Task: estimate the r2SCAN on r2SCAN+rVV10 geometries result for a polar o-phase (Pca21) ZrO2 (110) film with 3 layers of metal ions and vacuum on both sides (polar axis along c, clean surfaces) (remark: not checked against measurements; the film left that phase as it relaxed, and what it became depends on the search).
Answer: slab energy in excess of the bulk crystal divided by the total area of both surfaces 1.556 J/m2, E − E(bulk monoclinic P21/c) 1253.0 meV per cation and absolute electrostatic potential energy difference between the vacuum regions on either side of the slab 0.00 eV

Q: What does HSE06 on r2SCAN+rVV10 geometries give for a polar o-phase (Pca21) HfO2 (111) film with 3 layers of metal ions and vacuum on both sides (polarization axis c, lattice free to relax in plane, areas based on the as-cleaved geometry, adsorbate-free) (remark: not checked against measurements; includes the effect of the field from its faces' net charge)?
A: The slab energy in excess of the bulk crystal divided by the total area of both surfaces is 1.221 J/m2 and the E − E(bulk monoclinic P21/c) is 642.9 meV per cation.

Task: estimate the HSE06 on r2SCAN+rVV10 geometries result for a free-standing (112) film of 8 cation layers cut from tetragonal (P42/nmc) Hf0.5Zr0.5O2 (indexed on a 3.6 × 3.6 × 5.2 Å cell, Hf and Zr in alternate planes, at -3% biaxial strain, bare) (remark: not checked against measurements; the film left that phase as it relaxed, and what it became depends on the search).
Answer: slab excess energy over the equally strained bulk, divided by the combined area of both faces 1.370 J/m2, total energy referenced to the zero-strain bulk monoclinic phase (space group P21/c) 552.0 meV per cation and absolute electrostatic potential energy difference between the vacuum regions on either side of the slab 0.00 eV